Calculated properties

r²SCAN gives trigonal TiMo2S6 (P-31m, trigonal) (on the lattice of Hf2TiS6) a net magnetic moment of 0.44 μB/atom.
SOGGA11 gives Ni2In-type NiMnSi (at 6 GPa) a net magnetic moment of 0.79 μB/atom. When NiMnSi (Pnma) at ambient pressure is measured, the saturation moment per atom is 0.773 μB (300 K, at 20 kOe).
r²SCAN predicts that LaNi7O12 (Im-3) (at 3 GPa) has a net magnetic moment of 0.35 μB/atom.
PBEsol+U predicts that Na3Mn2BiO6 (C2/m) has a net magnetic moment of 0.00 μB/atom.
MS0 predicts that rhombohedral BiCo2SbO6 (R-3, rhombohedral) (spins ferromagnetic) has a net magnetic moment of 0.60 μB/atom.
PBEsol gives CoN (Fm-3m) a net magnetic moment of 0.12 μB/atom.
r²SCAN predicts that orthorhombic BiIn2Au3Co2 (Pmm2, orthorhombic) (at 4 GPa) has a net magnetic moment of 0.42 μB/atom.
LDA predicts that PuSe2 (P4/nmm) (+1% biaxial strain in the (001) plane) has a net magnetic moment of 1.64 μB/atom.
LDA gives trigonal Co2MgF6 (P-31m, trigonal) a net magnetic moment of 0.67 μB/atom.
MGGAC gives orthorhombic CoLiF4 (Cmmm, orthorhombic) (remark: not the ground state) a net magnetic moment of 0.00 μB/atom.
HSE06 gives trigonal PtFe2 (P-3m1, trigonal) a net magnetic moment of 2.33 μB/atom.
LDA (VWN) gives tetragonal MnCaO2 (P4/mmm, tetragonal) (remark: not the ground state) a net magnetic moment of 0.84 μB/atom.
PBEsol+SOC predicts that trigonal Sm2O2Se (P-3m1, trigonal) has a net magnetic moment of 1.99 μB/atom.
mBEEF predicts that orthorhombic CuCoIrTi (Pmmm, orthorhombic) has a net magnetic moment of 0.25 μB/atom.
r²SCAN gives tetragonal InCoMn2N (P4/mmm, tetragonal) (+2% biaxial strain in the (001) plane) a net magnetic moment of 1.43 μB/atom.
HSE06 gives tetragonal CrTi4N4 (I4/m, tetragonal) a net magnetic moment of 0.24 μB/atom.